Simulation summary

When chalcopyrite silver gallium telluride (bands: hse06, direction: fastest, kelvin: 300, field: 20, length: 50, screening: 0.025) is calculated with ensemble Monte Carlo (on r2SCAN's valleys corrected by HSE06, with an input set by hand) (remark: with an input chosen by hand), the peak electron drift velocity is 1.55 10⁷ cm/s, the field strength at which the electron drift velocity rises to 90% of its maximum is 6.7 kV/cm, the electric field at peak electron drift velocity is 9.1 kV/cm, the percentage fall in electron velocity from its maximum on doubling the field is 36 %, the electron v<sub>d</sub> (20 kV/cm) is 0.909 10⁷ cm/s and the average carrier energy for electrons under a 20 kV/cm applied field is 0.435 eV. We ran ensemble Monte Carlo (on r2SCAN's valleys corrected by HSE06, with an input set by hand) on HgAl2Te4 (space group I-4) (bands: hse06, direction: fastest, kelvin: 300, field: 100, length: 50, height: 0.45) (remark: with an input chosen by hand) and found that its peak electron drift velocity is 0.81 10⁷ cm/s, its field strength at which the electron drift velocity rises to 90% of its maximum is 33 kV/cm, its percentage fall in electron velocity from its maximum on doubling the field is 15 %, its electron v<sub>d</sub> (100 kV/cm) is 0.70 10⁷ cm/s, its average carrier energy for electrons under a 100 kV/cm applied field is 0.409 eV and its electron ⟨v⟩ over the first 50 nm travelled at F = 100 kV/cm is 1.27 10⁷ cm/s. We ran ensemble Monte Carlo (on r2SCAN's valleys corrected by HSE06) on Mg4ZnSe5 (space group I-4) (bands: hse06, direction: fastest, kelvin: 300, field: 100, length: 50) and found that its peak electron drift velocity is 1.76 10⁷ cm/s, its field strength at which the electron drift velocity rises to 90% of its maximum is 59 kV/cm, its electric field at peak electron drift velocity is 77 kV/cm, its percentage fall in electron velocity from its maximum on doubling the field is 28 %, its electron v<sub>d</sub> (100 kV/cm) is 1.63 10⁷ cm/s and its average carrier energy for electrons under a 100 kV/cm applied field is 0.536 eV. When MgHfN2 (space group R-3m) (bands: hse06, direction: fastest, kelvin: 300, field: 300, length: 50) is calculated with ensemble Monte Carlo (on r2SCAN's valleys corrected by HSE06), the peak electron drift velocity is 2.12 10⁷ cm/s, the field strength at which the electron drift velocity rises to 90% of its maximum is 340 kV/cm, the electric field at peak electron drift velocity is 520 kV/cm, the percentage fall in electron velocity from its maximum on doubling the field is 22 %, the electron v<sub>d</sub> (300 kV/cm) is 1.82 10⁷ cm/s and the average carrier energy for electrons under a 300 kV/cm applied field is 0.126 eV. We ran ensemble Monte Carlo (on r2SCAN's valleys corrected by HSE06) on pyrochlore lutetium stannate and found that its peak electron drift velocity is 2.08 10⁷ cm/s, its field strength at which the electron drift velocity rises to 90% of its maximum is 410 kV/cm, its longitudinal electron mobility (∥ E, Monte Carlo) is 110 cm2/V·s, its average carrier energy for electrons under a 300 kV/cm applied field is 0.103 eV, its electron ⟨v⟩ over the first 50 nm travelled at F = 300 kV/cm is 1.49 10⁷ cm/s and its electron v<sub>d</sub> (300 kV/cm) is 1.55 10⁷ cm/s. When MgHgGe<sub>2</sub>P<sub>4</sub> (space group I-4, No. 82) (bands: hse06, direction: fastest, kelvin: 300, field: 100, length: 50, height: 0.4) is calculated with ensemble Monte Carlo (on r2SCAN's valleys corrected by HSE06, with an input set by hand) (remark: with an input chosen by hand), the peak electron drift velocity is 1.87 10⁷ cm/s, the field strength at which the electron drift velocity rises to 90% of its maximum is 11 kV/cm, the electric field at peak electron drift velocity is 15 kV/cm, the percentage fall in electron velocity from its maximum on doubling the field is 20 %, the electron v<sub>d</sub> (100 kV/cm) is 0.85 10⁷ cm/s and the average carrier energy for electrons under a 100 kV/cm applied field is 0.675 eV. When MgSnP<sub>2</sub> (space group I-42d, No. 122) (bands: hse06, direction: fastest, kelvin: 300, field: 100, length: 50, height: 0.02) is calculated with ensemble Monte Carlo (on r2SCAN's valleys corrected by HSE06, with an input set by hand) (remark: with an input chosen by hand), the peak electron drift velocity is 0.61 10⁷ cm/s, the field strength at which the electron drift velocity rises to 90% of its maximum is 91 kV/cm, the percentage fall in electron velocity from its maximum on doubling the field is 4 %, the electron v<sub>d</sub> (100 kV/cm) is 0.57 10⁷ cm/s, the average carrier energy for electrons under a 100 kV/cm applied field is 0.094 eV and the electron ⟨v⟩ over the first 50 nm travelled at F = 100 kV/cm is 0.57 10⁷ cm/s. We ran ensemble Monte Carlo (on r2SCAN's valleys corrected by HSE06) on weberite-type calcium pyroantimonate and found that its peak electron drift velocity is 2.19 10⁷ cm/s, its field strength at which the electron drift velocity rises to 90% of its maximum is 470 kV/cm, its longitudinal electron mobility (∥ E, Monte Carlo) is 100 cm2/V·s, its average carrier energy for electrons under a 300 kV/cm applied field is 0.091 eV, its electron ⟨v⟩ over the first 50 nm travelled at F = 300 kV/cm is 1.46 10⁷ cm/s and its electron v<sub>d</sub> (300 kV/cm) is 1.52 10⁷ cm/s. When SiAs<sub>4</sub>Se<sub>8</sub> (space group F-43m, No. 216) (bands: hse06, direction: fastest, kelvin: 300, field: 100, length: 50, mass: 0.5) is calculated with ensemble Monte Carlo (on r2SCAN's valleys corrected by HSE06, with an input set by hand) (remark: with an input chosen by hand, with imaginary phonons left out), the peak electron drift velocity is 0.41 10⁷ cm/s, the field strength at which the electron drift velocity rises to 90% of its maximum is 130 kV/cm, the percentage fall in electron velocity from its maximum on doubling the field is 11 %, the electron v<sub>d</sub> (100 kV/cm) is 0.33 10⁷ cm/s, the average carrier energy for electrons under a 100 kV/cm applied field is 0.065 eV and the electron ⟨v⟩ over the first 50 nm travelled at F = 100 kV/cm is 0.324 10⁷ cm/s. We ran ensemble Monte Carlo (on r2SCAN's valleys corrected by HSE06) on Zn<sub>3</sub>BeS<sub>4</sub> (space group I-42m, No. 121) (bands: hse06, direction: fastest, kelvin: 300, field: 100, length: 50) and found that its peak electron drift velocity is 1.50 10⁷ cm/s, its field strength at which the electron drift velocity rises to 90% of its maximum is 60 kV/cm, its percentage fall in electron velocity from its maximum on doubling the field is 14 %, its electron v<sub>d</sub> (100 kV/cm) is 1.48 10⁷ cm/s, its average carrier energy for electrons under a 100 kV/cm applied field is 0.246 eV and its electron ⟨v⟩ over the first 50 nm travelled at F = 100 kV/cm is 1.70 10⁷ cm/s. When Li<sub>2</sub>ThN<sub>2</sub> (space group P-3m1, No. 164) is calculated with ensemble Monte Carlo (on r2SCAN's valleys corrected by HSE06), the peak electron drift velocity is 0.797 10⁷ cm/s, the field strength at which the electron drift velocity rises to 90% of its maximum is 490 kV/cm, the longitudinal electron mobility (∥ E, Monte Carlo) is 46 cm2/V·s, the average carrier energy for electrons under a 100 kV/cm applied field is 0.048 eV, the electron ⟨v⟩ over the first 50 nm travelled at F = 100 kV/cm is 0.34 10⁷ cm/s and the electron v<sub>d</sub> (100 kV/cm) is 0.35 10⁷ cm/s. We ran ensemble Monte Carlo (on r2SCAN's valleys corrected by HSE06) on tin sesquioxide (Sn<sub>2</sub>O<sub>3</sub>) (space group R-3, No. 148) (remark: still rising where the simulation ends) and found that its peak electron drift velocity is 1.23 10⁷ cm/s. When CdZn<sub>3</sub>S<sub>4</sub> (space group P-43m, No. 215) (bands: hse06, direction: fastest, kelvin: 300, field: 100, length: 50, height: 0.54) is calculated with ensemble Monte Carlo (on r2SCAN's valleys corrected by HSE06, with an input set by hand) (remark: with an input chosen by hand), the peak electron drift velocity is 1.54 10⁷ cm/s, the field strength at which the electron drift velocity rises to 90% of its maximum is 44 kV/cm, the electric field at peak electron drift velocity is 58 kV/cm, the percentage fall in electron velocity from its maximum on doubling the field is 36 %, the electron v<sub>d</sub> (100 kV/cm) is 1.09 10⁷ cm/s and the average carrier energy for electrons under a 100 kV/cm applied field is 0.481 eV. When PtAsP (space group P2<sub>1</sub>3, No. 198) is calculated with ensemble Monte Carlo (on r2SCAN's valleys corrected by HSE06) (remark: still rising where the simulation ends), the peak electron drift velocity is 0.97 10⁷ cm/s. We ran ensemble Monte Carlo (on r2SCAN's valleys corrected by HSE06) on Ga<sub>4</sub>AsP<sub>3</sub> (space group P-43m, No. 215) and found that its peak electron drift velocity is 0.966 10⁷ cm/s, its electron ⟨v⟩ over the first 50 nm travelled at F = 100 kV/cm is 1.11 10⁷ cm/s and its electron v<sub>d</sub> (100 kV/cm) is 0.92 10⁷ cm/s. When ZnAlAsS (space group R3m, No. 160) (bands: hse06, direction: fastest, kelvin: 300, field: 100, length: 50) is calculated with ensemble Monte Carlo (on r2SCAN's valleys corrected by HSE06), the peak electron drift velocity is 1.59 10⁷ cm/s, the field strength at which the electron drift velocity rises to 90% of its maximum is 33 kV/cm, the electric field at peak electron drift velocity is 47 kV/cm, the percentage fall in electron velocity from its maximum on doubling the field is 25 %, the electron v<sub>d</sub> (100 kV/cm) is 1.17 10⁷ cm/s and the average carrier energy for electrons under a 100 kV/cm applied field is 0.452 eV.